DFT results

compound & symmetry & case & method & remark & result \\
\hline
reaction Cu(hfac)2* → Cu(hfac)* + hfac* on Al-terminated θ-CuAl2(001) precovered with 1.1 hfac per nm² & - & 1.83 nm² cell, hfac: hexafluoroacetylacetonate & harmonic transition-state theory on r2SCAN+rVV10//rev-vdW-DF2 & the same calculation in rev-vdW-DF2 missed its lab check on clean surfaces' barriers; the layer rearranges into a higher form than its reference, and a lower one may exist; only an estimate, as no saddle converged; may be too fast, as any rise to the separated fragments isn't counted & log₁₀ of the reaction probability per gas-surface collision at 300 °C, without blocking by the layer 0.0 \\
vaporization of solid W$_{2}$Cl$_{10}$ to W$_{2}$Cl$_{10}$(g) & - & molecular crystal (hypothetical), prototype: Mo analogue, space group: P$\bar{1}$, f.u. per primitive cell: 1 & rev-vdW-DF2 & this method missed its lab check on differences between like compounds; the crystal's electronic state is unsure; this functional's sublimation energies depend on the pseudopotentials & static energy of sublimation ΔE$_{sub}$, phonons and molecular vibrations excluded 135.6 kJ mol⁻¹; solid-to-gas enthalpy change at 298 K 130.7 kJ mol⁻¹; energy required to separate the crystal into isolated molecules frozen at their crystal geometry 136.9 kJ mol⁻¹; energy of the gas-phase optimised molecule relative to the isolated molecule in its crystal conformation -1.3 kJ mol⁻¹ \\
NbC & Fm$\bar{3}$m & $\mathrm{V_{Nb}}^{×}$, Nb chemical potential set to that of the pure element & PBEsol on rescaled r2SCAN geometries & not checked against measurements; the defect's cell may have distorted, which slightly raises its energy & energy of formation 5.09 eV \\
F adatom on fcc Cu(111), one per surface cell & - & in-plane cell area 89 Å² & PBEsol + Boltzmann transport & the same calculation in r2SCAN missed its lab check & degree of diffuse electron scattering, 1 - p (0 when purely specular) 0.312; Δρ·d per surface, thick-film limit 3.60 μΩ cm nm; defect cross-section for diffuse scattering 9.9 Å²; surface-defect resistivity increase times thickness, referred to the clean surface, per 1 nm⁻² of defects 1.14 μΩ cm nm \\
amorphous Al$_{2}$O$_{3}$ with 7.2 OH/nm² & - & MoO2Cl2 adsorbed on a full inhibitor layer of benzenethiol (bound by PhSH + OH* → C6H5S* + H2O; 2.7 per nm²), slab cell with a surface area of 1.11 nm² & HSE06-D3(BJ)//r2SCAN+rVV10 & not checked against measurements; one patch of a glass that a learned potential made; the slab has a lower form & molecular adsorption energy, E(surface + molecule) − E(surface) − E(molecule) -1.43 eV \\
amorphous In-Ga-Zn-O (In:Ga:Zn = 1:1:4) & - & Zn atom (bonded to 4 O; 3.66 Å from the defect) at an O vacancy holding one H (charge +1; as H on metal; the missing O was bonded to 1 Ga and 2 Zn; nearest metals Zn at 1.9 Å, Ga at 1.9 Å, Zn at 2.3 Å, Zn at 3.5 Å and In at 3.6 Å) & HSE06 on r2SCAN geometries & such values missed their lab check; a learned potential made the glass & ⁶⁷Zn quadrupole coupling C_Q (eQV_zz/h) -13.2 MHz \\
rutile TiO$_{2}$ & P4$_{2}$/mnm & $\mathrm{Er_{Ti}}$, at the chemical-potential limit giving the lowest formation energy, Δμ(Er) = -8.37 eV, Δμ(Ti) = -7.76 eV (elemental references) & r2SCAN with HSE06 band edges & the guest's 4f shell is frozen; not checked against measurements & E$_{f}$(q = +1, E$_{F}$ = E$_{VBM}$) 2.42 eV; E$_{f}$(q = -1, E$_{F}$ = E$_{VBM}$) 3.15 eV; formation energy ΔE$_{f}$ with the Fermi level at the center of the bandgap 1.46 eV \\
amorphous In-Ga-Zn oxide (In:Ga:Zn = 4:1:1) & - & In atom (with a share of the trapped electrons; neighbours O at 2.07, 2.21, 2.21, 2.38 and 2.42 Å; nearest metal Ga at 2.86 Å; 1.81 Å from the defect) at an O vacancy holding one H (charge -1; as H on metal; the missing O was bonded to 4 In; nearest metals Ga at 1.7 Å, In at 1.7 Å, In at 1.8 Å, In at 3.2 Å and Zn at 3.6 Å) & r2SCAN ΔSCF & not checked against measurements; a learned potential made the glass; it may ionize in a larger cell; metals trap two of the electrons, and in HSE06 such forms are almost never as stable as charge +1; without the cell's charged background, about 0.2 eV higher per unit of positive charge & ΔE$_{B}$(In 3d) with respect to the pristine-film In average -0.12 eV \\
dimerized Ge(100)-(2×1), θ(H) = 1 ML, one H on every dimer atom & - & reaction Ge-H* + Hf(NMe2)4 → Ge-Hf(NMe2)3* + HNMe2 (ligand exchange on a hydrogen-ended surface), lateral cell area of 1.28 nm² & transition-state theory on r2SCAN+rVV10 & not checked against measurements & lg(k/s⁻¹), adsorbed state → TS, at 100 °C 9.3; lg(k/s⁻¹), adsorbed state → TS, at 200 °C 10.0; lg(k/s⁻¹), adsorbed state → TS, at 300 °C 10.5; lg(k/s⁻¹), adsorbed state → TS, at 400 °C 10.8 \\
adsorbate-free amorphous HfO$_{2}$ & - & reaction [C2H6N]* + MoCl5 → Cl* + [C2H6N]MoCl4* at a full inhibitor layer of (dimethylamino)trimethylsilane (bound by SiMe3(NMe2) → SiC3H9* + C2H6N*; 0.8 per nm²), slab cell with a surface area of 1.19 nm² & HSE06-D3(BJ)//r2SCAN+rVV10 & not checked against measurements; one patch of a glass that a learned potential made & reaction energy with the products still adsorbed, referenced to the separated reactants -3.52 eV; reaction energy including product desorption, relative to the separated reactants -1.19 eV \\
surface step SiF(ads) → F(ads) + Si(ads) on CoSi$_{2}$(111) with Si termination & - & - & optB88-vdW//rev-vdW-DF2 & not checked against measurements & surface reaction energy ΔE, each adsorbate in its own cell 0.32 eV \\
reaction of adsorbed C$_{6}$H$_{6}$ with adsorbed O to form adsorbed cyclic CCHCHCHCHCH and adsorbed OH on Mo(111) & - & - & harmonic transition-state theory on rev-vdW-DF2 & this method missed its lab check on barriers & log10 of the forward rate constant in site⁻¹ s⁻¹ at 200 °C and unit coverages 0.8; log10 of the forward rate constant in site⁻¹ s⁻¹ at 300 °C and unit coverages 2.9; log10 of the forward rate constant in site⁻¹ s⁻¹ at 400 °C and unit coverages 4.4; log10 of the reverse rate constant in s⁻¹ at 300 °C, per site at unit coverages 8.4 \\
gas-phase reaction MoCpEt(CO)3 + NH3 → MoCp(NH2)(CO)3 + C2H6 & - & - & r2SCAN-D4//PBE0-D3(BJ) & not checked against measurements & ΔH(298 K) of reaction -9.9 kJ mol⁻¹ \\
amorphous Ta$_{2}$O$_{5}$ with 4.7 OH/nm² & - & reaction O-H* + MoCl5 → O-MoCl4* + HCl at a full inhibitor layer of bis(dimethylamino)dimethylsilane (bound by SiMe2(NMe2)2 + H* → SiC4H12N* + C2H7N; 3.1 per nm²), less one molecule per cell,, slab cell with a surface area of 1.27 nm² & rev-vdW-DF2//r2SCAN+rVV10 & not checked against measurements; an unconfirmed saddle; one patch of a glass that a learned potential made; other bonds change too; the slab has a lower form & saddle-point energy relative to the isolated reactants -0.41 eV; inhibitor-induced shift in transition-state energy (inhibited minus uninhibited surface, each at its best site) 1.53 eV \\
bare W(110) & - & ordered monolayer of the thiol C12H26S (R-SH → RS* + ½ H2, R = dodecyl), 4.04 molecules per nm², 2 per cell & optB88-vdW on rev-vdW-DF2 geometries & not checked against measurements & SAM formation energy per molecule vs the unfunctionalized surface and gas-phase precursor (negative if exothermic) -3.65 eV \\
the gas-phase dissociative ionization e⁻ + CHClI2 → CClI2 + H⁺ + 2 e⁻ & - & - & PBE0-D3(BJ)//ωB97X-D3(BJ) & - & minimum energy thermochemically required for the reaction at 0 K 17.34 eV \\
HfZrO4 & P21 & interstitial Mg, an ordered alloy & HSE06 hybrid DFT & a further charge may be stable; a lower state may be missing; this method missed its lab check & most positive thermodynamically stable charge state 2 e; lower limit of the stable charge states 0.00 e \\
4H-SiC & - & $\mathrm{Mg_{Si}}$, 4H polytype, charge -2, C3v symmetry, local vibrational mode: the 2nd highest of 4, mostly of atoms other than the defect's Mg, 2-fold degenerate, in a phonon gap & r2SCAN meta-GGA & its lab check passed, but had no case like this & mode frequency (harmonic) 706 cm-1; ω$_{harm}$ (reduced displacement set for functional comparison) 708 cm-1; harmonic mode frequency ω (defect Mg as ²⁶Mg instead of ²⁴Mg) 705 cm-1 \\
CH$_{3}$NH$_{2}$(a) → CH$_{3}$(a) + NH$_{2}$(a) on the Si-terminated (111) surface of TiSi$_{2}$ with the C54 structure & - & - & harmonic transition-state theory on rev-vdW-DF2 & this method missed its lab check on barriers & log10(k$_{1}$/s⁻¹), forward step, T = 200 °C -4.8; log10(k$_{1}$/s⁻¹), forward step, T = 300 °C -1.5; log10(k$_{1}$/s⁻¹), forward step, T = 400 °C 0.7; log10 of the reverse rate constant in s⁻¹ at 300 °C, per site at unit coverages -8.4; log10 of the reactive uptake coefficient per gas-surface collision at T = 300 °C -11.7 \\
gaseous Mg(OH)(OEt) & - & name: ethoxo(hydroxo)magnesium & ωB97M-V//ωB97X-D3(BJ) & not checked against measurements & vertical ionization energy 9.51 eV; adiabatic ionization energy 9.00 eV; electron affinity (adiabatic) 0.23 eV; anion vertical electron detachment energy (VEDE) 0.97 eV \\
hydroxylated rutile SnO$_{2}$(110) at terminal and bridging OH coverages of 4.7 and 4.7 per nm² & - & reaction O-H* + In(NMe2)3 → O-In(NMe2)2* + HNMe2 (first ligand exchange), lateral cell area of 1.29 nm² & r2SCAN+rVV10 & this method missed its lab check on barriers; no saddle was found; sensitive to the slab's thickness & ΔE‡ (from the start of the path) 0.00 eV; overall activation energy, largest rise from any state to a later one, with desorption included 1.32 eV \\
wz-Al$_{0.83}$Sc$_{0.17}$N with a cation-site Gd concentration of 8.33% & - & unstressed, one Al$_{36}$Sc$_{8}$Gd$_{4}$N$_{48}$ SQS, uniform polarity inversion across the flat-layer hexagonal state & r2SCAN meta-GGA & - & P$_{s}$ along c (ΔP/2) 115.8 μC cm⁻² \\
K atom inserted into amorphous Ta$_{36}$Si$_{14}$N$_{50}$ & - & largest interstitial voids as initial sites, relaxed, arithmetic mean over sites & PBEsol on r2SCAN geometries & the same calculation in r2SCAN missed its lab check; a learned potential made the glass; the glass settled further at some sites; single hops understate the barrier to diffusion & lowest barrier for a single hop 2.27 eV; dissolution energy at the saddle point of the lowest-barrier hop, relative to bulk K 3.11 eV \\
amorphous SiO$_{2}$ with 4.1 OH/nm² & - & reaction OH* + nPrCOOH → C4H7O2* + H2O (nPrCOOH = butanoic acid), A = 1.45 nm², P = 10 Pa & transition-state theory on ωB97M-V//r2SCAN+rVV10 & r2SCAN+rVV10 missed its lab check on sticking probabilities; one patch of a glass that a learned potential made; the slab has a lower form & log10 of the site-normalized net reaction rate in s⁻¹ at 150 °C, with competing channels neglected -0.6; log10 of the site-normalized net reaction rate in s⁻¹ at 250 °C, with competing channels neglected -0.5; log10 of the site-normalized net reaction rate in s⁻¹ at 350 °C, with competing channels neglected -0.7; log10 of the site-normalized net reaction rate in s⁻¹ at 450 °C, with competing channels neglected -0.8 \\